- MoGeSi [Fmm2]: r2SCAN+rVV10 volume 14 Å³/atom
- CdI2-type VBr2 [P-3m1], sheet, 4 layers: LDA (remark: not the ground state) largest spin moment on one atom 2.529 μB
- brownmillerite Sr₂MnGaO₅, neutral Gaᵢ defect, cell size N_atoms = 36: PBEsol+DMFT largest lasting moment of a d shell in the paramagnet 4.595 μB, largest instantaneous moment of a d shell 4.640 μB
- KScTl₂I₆ [R3], neutral V(Tl) defect (site 1 of 2), cell size N_atoms = 30: LC-ωPBE calculated gap between filled and empty levels 4.328 eV, net spin moment of the cell 1 μB, largest spin moment on one atom 0.287 μB
- (100) YPd₇Si₂ surface [I4/mmm], slab thickness = 4.0 Å: PBEsol surface energy 1.7 J/m2
- (10-10) La₆RhSn₂ surface [P-62m], slab thickness = 22.0 Å: PET-OMat-S (machine-learned potential) surface energy 0.7 J/m2
- Ti₂AlSn [P4/mmm], neutral V(Al) defect, 32-site supercell, all Δμ = 0 relative to the elemental phases: PET-OMAD-S (machine-learned potential) formation energy 1.7 eV
- Hf2Ti2VN5 [R-3m]: MACE-MPA-0 (machine-learned potential) formation energy -1.6 eV/atom
- Hf₂TaS₄Se₂ [P3m1], Y(Ta) defect, 1 of 4 replaced: PET-OMat-S (machine-learned potential) (remark: doubtful: it includes the strain energy of another functional's geometry) substitution energy -2.4 eV
- A15 V₃Al, Nb(Al) defect, with 25% niobium: PBEsol density of states within about 0.4 eV of the Fermi level 1.258 states/eV per atom
- LiCoSO4F [P-1]: r2SCAN lattice constant a 5.160 Å, lattice constant b 5.412 Å, lattice constant c 7.197 Å
- Mo₂Si [P-31m]: TPSS density of states within about 0.4 eV of the Fermi level 0.482 states/eV per atom
- Cs₂PbCl₂Br₂ [I4/mmm]: PET-OMat-S (machine-learned potential) (remark: without LO-TO splitting) highest zone-center phonon frequency 124 cm-1
- Zr8C4O [P-4m2], B substituting for C (site 3 of 3), 1 in 8: r2SCAN density of states within about 0.4 eV of the Fermi level 0.486 states/eV per atom
- AlB2-type TiB₂, Ir(Ti) defect, 1 of 8 replaced: optB88-vdW (remark: doubtful: it includes the strain energy of another functional's geometry) substitution energy 4.6 eV
- (11-20) GaAlBi₂ surface [R3m], slab thickness = 11.2 Å: HSE06 electron affinity 3.9 eV
- Y₂I₃ [C2/m], Zr(Y) defect (9-fold site), 1 of 12 replaced: r2SCAN+D3(BJ) lattice constant a 18.71 Å, lattice constant b 4.044 Å, lattice constant c 10.91 Å, mean distance from the doped site to its 9 nearest neighbours 3.320 Å, change in volume per atom -0.818 %
- BiSeBr, neutral V(Se) defect in a sheet, 36-site supercell, all Δμ = 0 relative to the elemental phases: PBEsol formation energy 1.8 eV
- (10-10) HfCu₂Al surface [P6₃/mmc], slab thickness = 10.8 Å: r2SCAN mean distance to the nearest neighbour 2.511 Å, distance between the film's outermost nuclei 9.381 Å, shortest distance between two atoms 2.424 Å
- WMo₂Ge₆ [Fmmm]: MACE-MPA-0 (machine-learned potential) volume 16 Å³/atom
- Mg6GaSn [P4/mmm], As substituting for Sn, 1 in 8: HSE06 (remark: doubtful: it includes the strain energy of another functional's geometry) substitution energy -0.3 eV
- (101) CoAuSn₄ surface [P4/mmm], slab thickness = 11.1 Å: r2SCAN mean distance to the nearest neighbour 2.678 Å, distance between the film's outermost nuclei 9.420 Å, shortest distance between two atoms 2.555 Å
- Mg3ZrIr4 [Im-3m], neutral Mg vacancy, 32-atom cell, from the pure elements: PET-MAD-S 1.6 (machine-learned potential) formation energy 3.7 eV
- (10-10) Cd₂ZnS₃ surface [P6₃mc], slab thickness = 6.9 Å: r2SCAN surface energy 0.4 J/m2